Computed values

C7H8N4 in P21212
functional: HSE
computed direct gap Eg^dir: 5.63 eV
computed Eg (with SOC): 5.52 eV

PdBaNaH3 in #194
functional: GW (G₀W₀@r²SCAN)
computed direct gap Eg^dir: 3.08 eV
Z(VBM): 0.75
quasi-particle pole strength at the conduction band bottom: 0.79
computed Eg (with SOC): 2.69 eV
computed SOC-corrected minimum direct gap: 3.07 eV

TbKRb2F6 in #14
functional: HSE
remark: 4f levels left out
computed direct gap Eg^dir: 8.64 eV

VAgSe2 in #57
functional: HSE
computed direct gap Eg^dir: 1.39 eV

Ca2TeO5 in #15
functional: HSE
computed direct gap Eg^dir: 4.53 eV
computed Eg (with SOC): 4.24 eV
computed SOC-corrected minimum direct gap: 4.54 eV

Cs2RbNbBr8 in P2/m
functional: HSE
computed direct gap Eg^dir: 1.16 eV
computed Eg (with SOC): 1.07 eV

K7O2BrCl2 in I4/mmm
functional: HSE
computed direct gap Eg^dir: 2.16 eV
computed Eg (with SOC): 2.15 eV

Ru2Ca5N6 in #15
functional: HSE
computed direct gap Eg^dir: 0.47 eV
computed Eg (with SOC): 0.35 eV
computed SOC-corrected minimum direct gap: 0.47 eV